First-principles data

Compound	Case	Functional	Remark	Result
alpha-quartz SiO$_{2}$	interstitial N atom, charge -2, spin 1/2, about C1 symmetry, nucleus: O with 2 Si at 1.58 to 1.74 Å, 2.57 Å from the atom with the most spin	r2SCAN on HSE06 geometries	this charge is never the stable one	¹⁷O nuclear quadrupole coupling e²Qq/h -4.62 MHz; Voronoi spin population of the atom 0.005 electrons
H$_{3}$PO$_{4}$-promoted aqueous hydrolysis of the Si-Si bond of Si(SiH$_{3}$)$_{2}$(OH)-SiH$_{3}$ (Si cluster model)	3 further explicit waters, etchant at 1 mol/L, direct path with no adduct	ωB97M-V/C-PCM//B3LYP-D4	this method missed its lab check	Gibbs free energy barrier at 25 °C (largest rise from the reactants or any preceding minimum) 129.4 kJ mol⁻¹; log10 k (Eyring, per bond, k in s⁻¹, 25 °C, 1 M etchant) -9.9
Si$_{0.5}$Ge$_{0.5}$(100)-(2×1) surface, each dimer atom capped by one H	etch step (*Ge)2(*SiH)GeH + HF(g) → (*Ge)2GeHF + *SiH2 (HF breaking the Ge-Si dimer bond), 1.22 nm² cell	ωB97M-V//r2SCAN+rVV10	r2SCAN+rVV10 missed its lab check on barriers; one random arrangement of the alloy	E$_{a}$ from the adsorbed state 1.72 eV; relative energy of the transition state, with the separated reactants as zero 1.57 eV; activation energy of the reverse reaction 2.09 eV; overall barrier (largest rise from any state to a later one) 1.72 eV
decomposition of adsorbed Mo(NH$_{2}$)I$_{2}$ to adsorbed MoI$_{2}$ and NH$_{2}$ over the Mo/N-terminated (001) surface of β-Mo$_{2}$N	-	harmonic transition-state theory on RPBE//rev-vdW-DF2	the program warned about an electronic state; the barrier may be far too high, as the path may not begin at the reactant's lowest pose	log10(k$_{1}$/s⁻¹), forward step, T = 200 °C 6.0; log10(k$_{1}$/s⁻¹), forward step, T = 300 °C 7.3; log10(k$_{1}$/s⁻¹), forward step, T = 400 °C 8.2; log10 of the reverse rate constant in s⁻¹ at 300 °C, per site at unit coverages 9.6
elementary step PF$_{3}$* + * → PF$_{2}$* + F* on RuAl(100) with Al termination	-	harmonic transition-state theory on optB88-vdW//rev-vdW-DF2	the same calculation in rev-vdW-DF2 missed its lab check on barriers; an adsorbate has partly split; the saddle has no imaginary mode on a rigid slab	log10(k$_{1}$/s⁻¹), forward step, T = 200 °C 12.2; log10(k$_{1}$/s⁻¹), forward step, T = 300 °C 12.2; log10(k$_{1}$/s⁻¹), forward step, T = 400 °C 12.2
elementary step cyclo[CCH$_{2}$CH$_{2}$CHCHCH$_{2}$CH$_{2}$CH]* + O* -> cyclo[CCH$_{2}$CH$_{2}$CCHCH$_{2}$CH$_{2}$CH]* + OH* on the Ir(211) surface	-	rev-vdW-DF2	-	carbon-hydrogen distance in the activated complex (bond being broken) 1.55 angstrom; r(H···O) of the newly forming bond in the transition structure 1.33 angstrom; imaginary frequency of the transition state (magnitude, rigid slab) 1652 cm⁻¹; total net Bader charge of the adsorbed species in the TS geometry -0.86 e; ΔE$_{ZPE}$‡ for the forward reaction -0.17 eV
gaseous SiH2Me	name: dihydrido(methyl)silicon	PBE0-D3(BJ)//ωB97X-D3(BJ)	this method's mean absolute error is over its lab check's limit	adiabatic electron affinity E$_{ea}$ 1.01 eV
uncovered W(100) substrate	one impact of a neutral 8 eV He atom, incident along the normal, on a line that passes 0.93 Å from W at the top and 1.44 Å from W 1.5 Å below the top, slab at 0 K, at the moment of the greatest force on the projectile	PBEsol on r2SCAN geometries	not checked against measurements; one trajectory, not a mean	E$_{pot}$ relative to the resting slab plus the isolated projectile 4.57 eV
regular O atom near the a-HfO$_{2}$/a-In$_{3}$GaZn$_{2}$O$_{8}$ interface	1.7 Å into the amorphous In3GaZn2O8 from interface 1, total charge +1, reaction: O-H → H on another O, sought towards the channel's middle	r2SCAN + transition-state theory with a kT/h prefactor	one path at one site in one model; the products have a lower arrangement; not checked against measurements	log10 of the ZPE-corrected reverse rate constant in s⁻¹ at 125 °C 9.3; log10 of the ZPE-corrected reverse rate constant in s⁻¹ at 400 °C 11.0
elementary step SiH$_{2}$OC(CH$_{3}$)(CHC(CH$_{3}$)(O))(ads) → acac(ads) + SiH$_{2}$(ads) on the Mo(321) surface	acac: acetylacetonate	harmonic transition-state theory on rev-vdW-DF2	this method missed its lab check on barriers	log10(k$_{1}$/s⁻¹), forward step, T = 200 °C 7.0; log10(k$_{1}$/s⁻¹), forward step, T = 300 °C 8.2; log10(k$_{1}$/s⁻¹), forward step, T = 400 °C 9.1; log10 of the reverse rate constant in s⁻¹ at 300 °C, per site at unit coverages 2.7
amorphous InGaZnO$_{4}$ with a low mass density of 5.53 g cm⁻³	O atom (bonded to 1 In, 2 Ga and 1 Zn; 3.08 Å from the defect) at an O vacancy holding one H (charge +1; as H on metal; the missing O was bonded to 2 In, 1 Ga and 1 Zn; nearest metals Ga at 1.8 Å, In at 2.2 Å, In at 2.6 Å, Zn at 3.6 Å and Zn at 3.7 Å)	HSE06 on r2SCAN geometries	such values missed their lab check; a learned potential made the glass; includes a lasting rearrangement of the glass	¹⁷O QCC (C_Q) -3.33 MHz
Mn–Ag pair (neutral atoms, isolated)	lowest electronic state found, head-on collision, by centre-of-mass energy	scalar-relativistic LDA	not checked against measurements	turning-point distance for a collision energy of 1 eV 1.862 angstrom; turning-point distance for a collision energy of 3 eV 1.752 angstrom; turning-point distance for a collision energy of 10 eV 1.557 angstrom; turning-point distance for a collision energy of 30 eV 1.322 angstrom; turning-point distance for a collision energy of 100 eV 1.047 angstrom; turning-point distance for a collision energy of 300 eV 0.816 angstrom